First-principles data

Task: estimate the PBEsol0 result for CdZnAl4O8 (space group F-43m) (at 20 GPa).
Answer: computed bandgap energy 6.26 eV